Relaxed structures from a DFT study of randomly placed Al vacancies in YAl (Cmcm); 6.2 per 100 lattice sites, or 12% of the Al sites

They can include metastable forms, forms that only their symmetry keeps from distorting, and reference structures, such as a clean host or a free molecule. Many lattices were held, and may come from another functional. Learned potentials proposed many of the starting structures, and made any amorphous part.

A periodic cell (84 Al and 96 Y atoms), relaxed in PBEsol with the lattice free:
180
Lattice="-15.062 5.5098 0.0196 -4.28 -11 -12.2025 -4.324 -11.0315 12.2459" pbc="T T T"
Al -6.44 -10.226 -11.264
Y -15.031 -7.059 -11.144
Al -6.472 -11.86 -9.18
Y -4.302 -9.472 -9.166
Y -8.587 -9.416 -9.173
Y -12.882 -9.404 -9.096
Al -17.214 -6.331 -9.143
Al -12.899 -6.284 -9.092
Al -8.585 -6.297 -9.129
Y -14.999 -3.936 -9.107
Y -8.642 -12.608 -7.16
Al -19.436 -10.17 -7.181
Y -12.935 -12.568 -7.087
Al -15.076 -10.214 -7.085
Al -10.732 -10.232 -7.139
Al -6.466 -10.21 -7.133
Y -19.363 -7.065 -7.113
Y -15.071 -7.107 -7.098
Y -10.738 -7.104 -7.108
Y -6.43 -7.054 -7.102
Al -17.177 -4.686 -7.106
Al -8.622 -4.659 -7.09
Y -17.191 -1.57 -7.084
Y -10.749 -14.956 -5.055
Y -6.435 -14.964 -5.075
Al -19.34 -11.831 -5.111
Al -10.782 -11.841 -5.091
Al -6.475 -11.84 -5.093
Y -17.249 -9.406 -5.097
Y -12.915 -9.406 -5.088
Y -8.595 -9.438 -5.063
Y -4.297 -9.437 -5.078
Al -17.201 -6.298 -5.05
Al -12.894 -6.286 -5.092
Y -15.032 -3.94 -5.058
Y -10.767 -3.938 -5.085
Y -6.475 -3.95 -5.074
Al -8.608 -6.292 -5.032
Al -4.272 -6.317 -5.033
Al -15.043 -0.825 -5.012
Y -17.178 -12.558 -3.077
Al -15.071 -10.208 -3.051
Al -10.774 -10.207 -3.051
Al -17.199 -15.685 -3.033
Al -12.93 -15.691 -3.04
Al -8.59 -15.708 -3.035
Y -21.485 -12.579 -3.025
Y -12.936 -12.572 -3.041
Y -8.61 -12.574 -3.041
Al -19.345 -10.207 -3.027
Al -6.44 -10.201 -3.027
Y -19.367 -7.055 -3.02
Y -15.055 -7.061 -3.005
Y -10.744 -7.069 -3.008
Y -6.429 -7.075 -3.002
Al -12.886 -4.655 -3.027
Al -4.334 -4.663 -3.019
Al -17.198 -4.65 -3.015
Y -12.875 -1.587 -3.024
Y -8.58 -1.608 -3.022
Y -17.175 -1.516 -2.933
Al -15.008 0.793 -2.873
Y -8.549 -20.443 -0.988
Al -17.219 -17.338 -0.976
Al -12.928 -17.317 -0.965
Al -8.58 -17.328 -0.982
Y -15.06 -14.957 -0.982
Y -10.761 -14.959 -0.987
Y -19.364 -14.944 -0.968
Y -6.437 -14.95 -0.997
Al -19.325 -11.834 -0.978
Al -15.067 -11.832 -0.99
Al -10.766 -11.839 -0.989
Al -6.462 -11.813 -0.978
Y -17.214 -9.444 -0.97
Y -12.907 -9.442 -1.001
Y -8.612 -9.41 -1.008
Y -4.289 -9.398 -0.973
Al -17.225 -6.303 -0.972
Al -12.904 -6.293 -0.976
Al -8.536 -6.262 -0.995
Y -15.074 -3.964 -0.974
Y -10.727 -3.911 -0.987
Y -2.256 -3.881 -0.996
Al -6.447 -0.851 -0.997
Al -10.738 -0.812 -1.032
Y -8.644 1.561 -1.016
Al -4.259 -6.247 -0.923
Y -6.335 -3.92 -0.881
Y -12.829 1.618 -0.948
Al -15.152 0.754 0.917
Al -10.76 -10.184 1.041
Y -10.744 -7.015 1.044
Al -8.555 -4.641 1.042
Y -12.944 -1.532 0.988
Y -4.353 -1.477 1.045
Al -6.478 0.843 1.016
Y -15.096 3.918 1.011
Y -15.071 -18.09 1.09
Y -10.751 -18.091 1.056
Al -21.495 -15.71 1.095
Al -17.208 -15.69 1.082
Al -12.939 -15.669 1.093
Al -8.587 -15.681 1.064
Y -21.49 -12.587 1.08
Y -17.183 -12.573 1.091
Y -12.928 -12.564 1.051
Y -8.59 -12.553 1.057
Al -19.358 -10.197 1.075
Al -15.051 -10.228 1.091
Al -6.475 -10.169 1.069
Y -19.402 -7.058 1.059
Y -15.066 -7.069 1.064
Y -6.353 -7.075 1.104
Al -17.219 -4.671 1.077
Al -12.908 -4.635 1.058
Y -17.312 -1.605 1.115
Y -8.531 -1.553 1.071
Al -10.72 0.798 1.053
Y -2.336 -3.986 2.876
Y -6.381 -3.987 3.04
Al -15.12 -0.857 3.036
Y -12.953 1.512 3.021
Al -8.594 -17.342 3.099
Y -15.114 -15.008 3.149
Y -6.432 -15.019 3.117
Y -10.752 -14.941 3.116
Al -19.329 -11.85 3.132
Al -10.768 -11.825 3.086
Y -4.321 -9.514 3.12
Y -17.236 -9.426 3.109
Y -12.891 -9.389 3.093
Y -8.628 -9.416 3.093
Al -17.259 -6.336 3.092
Al -12.911 -6.253 3.14
Al -8.554 -6.31 3.053
Y -15.072 -3.952 3.09
Y -10.746 -3.931 3.075
Al -10.749 -0.851 3.057
Y -12.964 -12.582 5.095
Y -8.601 -12.58 5.128
Al -15.069 -10.237 5.12
Al -10.781 -10.216 5.146
Al -6.481 -10.224 5.134
Y -19.386 -7.078 5.147
Y -15.091 -7.137 5.115
Y -10.731 -7.1 5.096
Y -6.439 -7.098 5.09
Al -17.191 -4.708 5.137
Al -8.587 -4.653 5.089
Al -4.305 -4.747 5.066
Y -17.266 -1.605 5.098
Y -12.908 -1.516 5.069
Al -8.593 -15.697 5.159
Y -17.198 -12.529 5.178
Al -19.343 -10.191 5.196
Al -12.918 -6.365 7.121
Al -8.599 -6.342 7.128
Al -4.324 -6.349 7.134
Y -15.014 -3.958 7.122
Y -10.8 -4.026 7.11
Y -6.438 -14.988 7.231
Al -15.056 -11.885 7.183
Al -10.803 -11.886 7.158
Al -6.463 -11.873 7.178
Y -17.168 -9.503 7.25
Y -12.965 -9.479 7.174
Y -8.637 -9.49 7.21
Y -4.299 -9.496 7.164
Al -17.223 -6.364 7.163
Y -8.638 -12.594 9.197
Al -6.448 -10.279 9.245
Al -10.839 -10.246 9.215
Y -19.352 -7.112 9.217
Y -10.775 -7.101 9.186
Y -6.474 -7.104 9.202
Y -15.071 -7.04 9.174
Al -17.191 -4.709 9.182
Y -8.65 -9.433 11.205
Al -17.229 -6.337 11.245

A periodic cell (84 Al and 96 Y atoms), relaxed in PBEsol with the lattice free:
180
Lattice="-15.8833 5.4698 -0.104 -4.5423 -10.7215 -11.2491 -4.5392 -11.1699 11.6646" pbc="T T T"
Y -15.766 -6.756 -10.291
Al -6.781 -11.805 -8.632
Y -4.678 -9.367 -8.604
Y -8.686 -9.198 -8.621
Al -18.159 -6.275 -8.526
Al -8.945 -6.133 -8.46
Y -15.868 -3.786 -8.36
Y -13.849 -9.088 -8.243
Al -13.561 -5.903 -7.917
Al -11.189 -10.311 -7.143
Al -20.529 -9.937 -6.707
Al -18.281 -4.501 -6.661
Y -18.158 -1.436 -6.681
Y -8.967 -12.54 -6.572
Y -13.519 -12.377 -6.63
Y -20.457 -6.905 -6.647
Al -6.758 -10.057 -6.545
Y -16.131 -7.117 -6.49
Y -11.019 -7.078 -6.506
Y -6.798 -6.892 -6.374
Al -9.036 -4.537 -6.351
Al -15.911 -10.361 -5.994
Al -13.636 -6.065 -5.14
Al -11.264 -11.682 -4.774
Y -13.346 -9.271 -4.763
Al -20.391 -11.682 -4.72
Y -9.064 -9.32 -4.651
Y -16.015 -3.857 -4.692
Y -11.435 -3.9 -4.697
Y -6.843 -14.87 -4.605
Y -11.263 -14.825 -4.596
Al -6.827 -11.743 -4.592
Y -18.4 -9.196 -4.631
Al -18.263 -6.127 -4.591
Y -6.681 -3.912 -4.564
Al -16.053 -0.745 -4.582
Y -4.558 -9.297 -4.537
Al -4.386 -6.201 -4.503
Al -8.989 -6.027 -4.108
Al -15.872 -10.152 -3.082
Y -15.853 -6.966 -2.885
Y -11.617 -6.991 -2.85
Y -8.914 -1.786 -2.875
Y -18.123 -12.381 -2.798
Y -13.586 -12.372 -2.832
Al -13.722 -4.593 -2.843
Y -22.662 -12.395 -2.744
Y -9.08 -12.368 -2.672
Al -20.476 -10.053 -2.669
Al -11.282 -10.034 -2.688
Y -20.512 -6.942 -2.681
Y -13.878 -1.548 -2.737
Al -18.098 -15.515 -2.607
Al -9.073 -15.488 -2.643
Al -13.631 -15.428 -2.628
Al -6.83 -10.011 -2.63
Al -18.222 -4.383 -2.613
Y -11.342 -17.892 -2.525
Y -6.425 -6.944 -2.462
Al -4.486 -4.451 -2.545
Al -15.9 0.963 -2.535
Y -18.177 -1.242 -2.394
Al -11.256 -0.645 -1.393
Al -9.119 -6.072 -1.309
Y -13.35 1.66 -1.099
Y -13.723 -9.402 -0.865
Al -18.119 -6.385 -0.884
Y -11.448 -3.872 -0.91
Y -2.34 -3.19 -0.896
Al -6.854 -0.729 -0.869
Y -8.952 1.597 -0.865
Al -20.366 -11.81 -0.784
Al -11.385 -11.782 -0.773
Al -15.866 -11.72 -0.85
Y -18.08 -9.435 -0.805
Al -13.728 -6.279 -0.827
Y -15.891 -3.906 -0.767
Y -6.874 -3.778 -0.84
Al -13.699 -17.191 -0.652
Al -9.03 -17.18 -0.669
Y -11.34 -14.846 -0.659
Y -9.04 -9.287 -0.659
Y -8.903 -20.261 -0.564
Al -18.076 -17.214 -0.602
Y -20.342 -14.857 -0.612
Y -15.879 -14.844 -0.63
Y -6.849 -14.837 -0.636
Al -6.854 -11.703 -0.615
Y -4.632 -9.415 -0.554
Al -4.446 -5.358 -0.034
Al -2.296 0.026 0.115
Al -16.014 0.38 0.164
Y -13.491 -1.473 0.773
Y -15.684 3.644 0.783
Al -9.129 -4.628 0.909
Y -9.095 -1.526 0.917
Al -11.272 0.842 0.885
Y -6.84 -7.018 1
Y -11.417 -6.917 1.028
Y -11.329 -17.945 1.143
Al -11.451 -10.035 1.125
Y -20.46 -7.007 1.136
Al -18.172 -4.718 1.087
Y -18.259 -1.743 1.056
Y -22.666 -12.5 1.164
Y -18.08 -12.45 1.197
Y -13.679 -12.414 1.168
Y -9.121 -12.426 1.23
Al -20.427 -10.103 1.156
Y -15.849 -6.979 1.225
Al -13.639 -4.571 1.192
Y -4.853 -1.598 1.183
Al -22.617 -15.578 1.332
Al -13.615 -15.494 1.341
Al -15.882 -10.122 1.341
Al -9.091 -15.522 1.362
Al -6.865 0.806 1.378
Y -15.926 -17.917 1.486
Al -18.092 -15.552 1.456
Al -6.815 -10.191 1.633
Y -2.382 -4.149 2.491
Al -15.871 -0.874 2.557
Al -9.064 -6.356 2.84
Y -6.805 -4.111 2.784
Y -13.597 1.359 2.762
Y -11.256 -3.94 2.93
Al -11.333 -0.89 2.852
Y -16.019 -3.978 3.017
Al -20.394 -11.874 3.117
Al -11.433 -11.81 3.095
Y -18.292 -9.443 3.146
Y -9.328 -9.353 3.111
Al -18.207 -6.391 3.069
Al -9.13 -17.429 3.168
Y -6.769 -14.994 3.237
Y -13.547 -9.299 3.187
Y -4.362 -9.257 3.191
Y -15.81 -14.937 3.347
Y -11.358 -14.918 3.294
Al -13.655 -5.959 3.558
Al -6.819 -10.443 4.543
Al -4.52 -5.105 4.476
Y -13.697 -1.686 4.557
Y -18.055 -1.649 4.689
Al -15.93 -10.568 4.756
Y -6.87 -7.204 4.785
Al -9.026 -4.691 4.844
Y -9.083 -12.588 4.933
Y -16.036 -7.37 4.912
Y -11.18 -7.182 4.867
Y -20.447 -7.12 4.927
Al -9.033 -15.716 5.138
Y -13.651 -12.625 5.112
Al -20.463 -10.197 5.133
Al -18.154 -4.696 5.075
Y -18.242 -12.617 5.204
Al -11.415 -10.179 5.165
Al -13.612 -6.457 6.458
Y -11.404 -4.117 6.644
Al -4.559 -6.544 6.675
Y -15.7 -4.073 6.672
Al -18.169 -6.621 6.846
Al -9.001 -6.49 6.754
Al -11.311 -12.06 6.905
Al -6.851 -11.935 6.914
Y -8.963 -9.6 6.893
Y -4.696 -9.613 6.921
Y -18.128 -9.67 6.986
Y -13.81 -9.676 6.968
Y -6.817 -14.994 7.141
Al -15.935 -11.958 7.241
Y -11.389 -7.169 8.562
Y -15.741 -7.094 8.614
Al -18.044 -4.708 8.594
Al -11.384 -10.253 8.744
Y -20.428 -7.094 8.768
Y -9.12 -12.543 8.906
Al -6.852 -10.362 9.095
Al -18.016 -6.499 10.536
Y -9.313 -9.532 10.81

A periodic cell (84 Al and 96 Y atoms), relaxed in PBEsol with the lattice free:
180
Lattice="15.8333 -5.5168 0.0069 -0.0003 0.0198 -15.2377 6.7883 16.5553 -0.0154" pbc="T T T"
Y 13.502 9.498 -14.367
Al 11.218 11.706 -14.444
Al 15.773 11.776 -14.406
Al 13.58 -4.676 -14.28
Y 9.164 -1.757 -14.277
Y 11.133 3.685 -14.251
Y 2.46 3.817 -14.257
Y 16.097 3.802 -14.289
Al 4.548 6.365 -14.29
Y 18.023 9.423 -14.349
Y 13.356 -1.678 -14.22
Y 6.746 3.945 -14.218
Al 18.197 6.336 -14.204
Y 9.069 9.402 -14.197
Y 4.596 9.499 -14.219
Al 6.829 11.924 -14.212
Y 11.049 14.862 -14.159
Al 2.317 0.806 -14.127
Y 6.909 15.041 -14.142
Al 9.051 6.042 -13.756
Al 11.23 0.56 -13.748
Al 13.618 5.006 -12.957
Al 6.786 -0.653 -12.825
Al 15.822 -0.585 -12.836
Y 13.748 1.805 -12.515
Y 11.462 7.228 -12.457
Y 13.527 12.589 -12.529
Y 15.828 -3.881 -12.367
Y 18.134 1.565 -12.426
Al 15.755 10.1 -12.358
Al 20.281 10.078 -12.397
Y 18.029 12.473 -12.441
Y 8.752 1.654 -12.278
Al 4.562 4.646 -12.279
Y 15.981 7.04 -12.284
Y 6.637 7.227 -12.334
Al 11.311 10.222 -12.328
Y 4.622 1.54 -12.237
Al 18.2 4.621 -12.22
Al 6.867 10.251 -12.219
Y 9.052 12.561 -12.233
Y 20.375 6.967 -12.145
Al 2.256 -0.609 -11.859
Al 11.357 0.793 -10.963
Al 9.069 6.293 -10.869
Y 11.352 4.072 -10.777
Y 9.064 -1.417 -10.718
Y 13.621 -1.434 -10.707
Y 4.849 -1.577 -10.559
Al 15.846 0.94 -10.6
Y 15.712 4.031 -10.622
Y 2.151 4.114 -10.581
Al 13.562 6.386 -10.622
Al 13.533 -4.54 -10.549
Y 18.071 9.467 -10.451
Al 15.736 12.055 -10.521
Y 6.598 14.877 -10.466
Y 6.814 3.968 -10.443
Al 4.451 6.525 -10.428
Y 13.494 9.563 -10.353
Al 11.413 11.928 -10.384
Y 4.636 9.554 -10.298
Y 9.139 9.588 -10.291
Al 6.816 0.718 -10.07
Al 18.06 6.072 -10.003
Al 6.874 11.745 -10.002
Al 2.298 -0.569 -9.069
Al 11.338 -0.795 -8.772
Y 13.509 1.569 -8.741
Y 4.344 1.721 -8.676
Y 9.342 1.671 -8.732
Al 13.48 4.645 -8.705
Al 9.159 4.703 -8.743
Y 6.873 6.99 -8.68
Y 11.274 7.126 -8.701
Y 11.253 -3.887 -8.578
Y 15.824 -3.901 -8.641
Al 15.774 -0.807 -8.647
Y 18.015 1.661 -8.566
Al 4.482 4.689 -8.599
Y 15.64 7.22 -8.623
Al 15.83 10.292 -8.579
Y 9.297 12.889 -8.559
Y 20.323 7.381 -8.535
Al 20.297 10.339 -8.538
Y 13.587 12.653 -8.454
Al 11.317 10.451 -8.103
Al 6.839 0.783 -7.106
Al 18.029 6.125 -7.076
Al 6.864 11.72 -7.13
Y 4.545 -1.311 -6.917
Y 9.091 -1.496 -6.78
Al 2.241 0.873 -6.776
Y 6.856 3.967 -6.75
Y 8.876 9.357 -6.769
Y 4.548 9.53 -6.755
Y 6.902 15.026 -6.849
Y 13.53 -1.463 -6.685
Al 11.364 0.834 -6.688
Al 15.764 0.902 -6.674
Y 2.195 4.021 -6.681
Y 11.324 3.982 -6.688
Y 15.711 3.989 -6.716
Al 9.098 6.331 -6.708
Al 13.486 6.32 -6.709
Al 4.516 6.486 -6.685
Y 18.019 9.466 -6.653
Al 13.564 -4.5 -6.624
Y 13.724 9.374 -6.616
Al 15.826 11.958 -6.547
Al 11.266 10.367 -5.207
Y 20.371 6.985 -4.978
Y 9.037 12.543 -4.984
Al 6.77 -0.834 -4.892
Y 4.604 1.533 -4.894
Y 8.991 1.503 -4.853
Al 18.056 4.634 -4.871
Al 20.425 10.111 -4.895
Al 6.798 10.205 -4.902
Al 9.129 15.645 -4.864
Y 15.879 -3.953 -4.776
Al 4.531 4.625 -4.781
Y 15.817 7.011 -4.806
Y 6.844 7.069 -4.781
Y 13.429 12.614 -4.835
Al 11.282 -0.839 -4.678
Al 15.793 -0.811 -4.696
Y 18.052 1.545 -4.704
Y 13.541 1.556 -4.651
Al 9.103 4.638 -4.728
Al 13.528 4.692 -4.681
Y 11.307 7.081 -4.725
Y 18.109 12.614 -4.694
Al 15.826 10.12 -4.63
Y 4.58 9.489 -2.968
Y 9.157 9.516 -2.978
Al 6.846 11.89 -2.966
Al 2.34 0.883 -2.886
Y 6.835 3.932 -2.864
Al 18.121 6.372 -2.914
Y 18.207 9.439 -2.873
Y 13.289 9.542 -2.914
Al 15.699 12.012 -2.86
Y 6.833 14.979 -2.925
Al 13.636 -4.686 -2.83
Y 4.572 -1.489 -2.836
Y 8.935 -1.499 -2.773
Al 6.783 0.815 -2.79
Al 11.204 0.939 -2.76
Y 2.203 4.006 -2.771
Y 15.789 4.015 -2.77
Al 4.601 6.402 -2.839
Al 9.078 6.39 -2.779
Y 13.619 -1.522 -2.691
Al 15.782 0.882 -2.675
Y 11.337 3.997 -2.692
Al 13.54 6.423 -2.698
Al 15.736 10.011 -1.153
Al 4.588 4.591 -0.972
Al 18.203 4.635 -0.977
Y 20.435 6.991 -0.959
Al 6.891 10.156 -0.978
Y 18.083 12.549 -0.997
Y 9.017 12.626 -1.005
Y 13.462 12.656 -0.951
Al 9.036 15.713 -0.959
Y 15.907 -3.953 -0.889
Al 11.265 -0.832 -0.877
Y 4.55 1.495 -0.863
Y 18.163 1.519 -0.939
Al 20.449 10.069 -0.924
Y 13.453 1.492 -0.789
Al 9.005 4.611 -0.823
Y 6.898 7.023 -0.805
Y 15.858 6.967 -0.818
Y 8.973 1.432 -0.701
Y 11.241 6.898 -0.71
Al 6.712 -0.792 -0.596
Al 15.823 -0.617 -0.46
Al 13.579 4.745 -0.534

A periodic cell (84 Al and 96 Y atoms), relaxed in PBEsol with the lattice free:
180
Lattice="0.0021 10.8988 -11.5511 0.0207 -11.0138 -11.659 -17.9731 0.0145 0.0162" pbc="T T T"
Al -6.727 0.693 -21.733
Al -11.295 -0.028 -21.466
Al -2.172 -0.958 -20.531
Al -15.758 -0.872 -20.508
Y -17.952 1.496 -20.493
Y -4.239 1.542 -20.397
Y -13.606 1.647 -20.283
Y -9.079 1.733 -20.23
Al -6.721 0.301 -18.911
Al -11.291 0.41 -18.657
Y -4.311 -1.668 -18.455
Y 0.002 -1.664 -18.505
Al -15.793 0.708 -18.459
Al -2.151 0.688 -18.474
Y -13.571 -1.587 -18.382
Y -6.556 3.511 -18.44
Y -2.275 3.826 -18.368
Y -9.081 -1.697 -18.344
Y -15.87 3.767 -18.31
Y -11.232 3.442 -18.213
Y -6.918 -4.157 -16.604
Y -11.142 -4.014 -16.552
Al -6.67 -1.065 -16.572
Al -8.872 4.379 -16.632
Al -13.45 4.628 -16.606
Al -15.801 -0.964 -16.478
Al -2.185 -0.975 -16.47
Y -8.859 1.223 -16.544
Y -4.53 1.268 -16.527
Y -13.515 1.365 -16.499
Y -0.003 1.397 -16.487
Y -15.664 -4.091 -16.412
Y -2.21 -4.101 -16.43
Al -4.534 4.387 -16.414
Al -0.086 4.465 -16.441
Al -11.271 -0.853 -16.261
Y -11.166 3.875 -14.657
Al -4.58 -4.718 -14.595
Y -8.883 -1.812 -14.642
Al -2.225 0.761 -14.556
Y -15.738 3.829 -14.575
Al -17.942 6.237 -14.576
Al -9.021 6.184 -14.619
Al -4.614 6.213 -14.567
Y -11.199 -7.159 -14.481
Y -2.292 -7.156 -14.497
Al -9.027 -4.897 -14.516
Al -13.377 -4.774 -14.48
Al -17.927 -4.703 -14.52
Y -13.636 -1.718 -14.521
Y -4.448 -1.651 -14.542
Y 0.015 -1.627 -14.473
Al -15.749 0.761 -14.534
Y -6.775 3.738 -14.452
Y -15.561 -7.202 -14.393
Y -6.847 -7.206 -14.412
Y -2.271 3.878 -14.443
Al -6.727 0.496 -14.28
Al -11.231 -0.651 -12.989
Al -13.43 4.83 -12.858
Y -0.014 -9.368 -12.75
Y -2.27 -3.994 -12.67
Y -13.522 1.603 -12.659
Y -9.072 1.593 -12.7
Y -15.75 6.977 -12.68
Y -2.264 7.101 -12.704
Al -4.582 -6.388 -12.559
Y -6.786 -4.054 -12.589
Y -0.007 1.482 -12.561
Y -4.35 1.56 -12.584
Al -17.958 4.595 -12.559
Y -4.699 -9.407 -12.465
Al -17.901 -6.371 -12.544
Y -15.655 -4.011 -12.55
Y -11.194 -3.909 -12.505
Al -15.758 -0.873 -12.506
Al -2.238 -0.887 -12.537
Al -8.999 4.614 -12.528
Al -4.542 4.607 -12.521
Y -11.057 6.936 -12.452
Y -6.833 6.886 -12.507
Al -9.107 -6.46 -12.391
Al -13.32 -6.37 -12.404
Y -12.983 -9.399 -12.289
Al -11.108 9.926 -12.254
Y -9.046 -9.536 -12.242
Y -13.841 9.443 -11.007
Al -2.22 -10.138 -10.938
Al -15.662 -9.975 -10.948
Y -9.001 -1.453 -10.852
Al -6.744 0.79 -10.892
Y -17.933 9.555 -10.923
Al -11.266 0.935 -10.798
Y -4.497 9.503 -10.798
Y -2.246 -7.004 -10.72
Al -4.5 -4.573 -10.694
Al -0.009 -4.582 -10.683
Y -13.424 -1.454 -10.703
Y -15.658 3.996 -10.707
Al -13.508 6.391 -10.747
Al -4.446 6.443 -10.678
Al -0.017 6.424 -10.711
Y -4.461 -1.501 -10.613
Al -15.698 0.887 -10.593
Y -6.782 3.925 -10.591
Y -11.267 4.039 -10.634
Y -2.239 3.961 -10.64
Y -6.826 -6.992 -10.484
Y -15.636 -6.898 -10.491
Al -13.454 -4.594 -10.484
Al -8.954 -4.617 -10.511
Y -0.011 -1.497 -10.532
Al -2.203 0.826 -10.548
Y -8.681 9.348 -10.463
Y -11.226 -6.83 -10.189
Al -8.986 6.235 -10.249
Al -4.452 -6.291 -8.757
Y -11.207 -3.732 -8.761
Al -6.765 -0.829 -8.778
Al -11.197 -0.726 -8.783
Y -8.989 1.518 -8.822
Y -11.471 7.571 -8.837
Al -0.054 -6.308 -8.73
Y -15.787 -3.86 -8.669
Y -6.647 -3.897 -8.69
Y -2.257 -3.926 -8.704
Y -4.523 1.54 -8.695
Y -13.421 1.608 -8.689
Al -17.932 4.657 -8.74
Al -13.457 4.712 -8.729
Al -4.521 4.655 -8.739
Y -15.713 7.046 -8.714
Y -2.234 6.993 -8.662
Y -6.518 7.282 -8.662
Al -15.67 -0.81 -8.597
Al -2.244 -0.831 -8.537
Y -17.932 1.537 -8.53
Al -13.439 -5.855 -8.034
Al -8.986 -5.819 -7.947
Al -9.067 6.236 -7.443
Y -8.997 -1.552 -6.898
Y -6.855 3.97 -6.896
Al -6.795 0.871 -6.782
Y -11.164 3.988 -6.818
Al -13.451 6.359 -6.751
Al -4.474 -4.662 -6.72
Al -0.017 -4.601 -6.732
Y -13.364 -1.515 -6.731
Y -4.528 -1.516 -6.654
Al -11.185 0.91 -6.714
Y -15.681 3.932 -6.748
Y -2.251 3.913 -6.748
Al -17.936 6.249 -6.677
Al -4.496 6.265 -6.684
Al -15.597 0.848 -6.598
Y -17.939 -1.489 -6.539
Al -2.259 0.859 -6.55
Y -11.063 -4.166 -5.262
Y -6.877 -4.069 -5.037
Y -15.6 -4.038 -4.952
Y -2.28 -3.919 -4.825
Al -11.093 -0.921 -4.824
Al -6.895 -0.886 -4.836
Y -8.954 1.509 -4.781
Al -4.635 4.466 -4.809
Al -13.382 4.566 -4.83
Al -17.922 4.457 -4.707
Al -15.508 -0.892 -4.604
Y -17.808 1.386 -4.606
Y -13.41 1.438 -4.581
Y -4.636 1.421 -4.641
Al -2.288 -0.701 -4.401
Y -13.166 -1.903 -2.928
Y -17.833 -1.707 -2.898
Y -4.8 -1.687 -2.898
Y -8.982 -1.68 -2.809
Al -11.075 0.725 -2.76
Al -6.899 0.645 -2.637
Al -15.445 0.079 -1.941
Al -2.351 -0.469 -1.573
